First-principles data

Task: estimate the MACE-MPA-0 (machine-learned potential) result for barium digermanide (BaGe2) (P6/mmm).
Answer: bulk modulus 43 GPa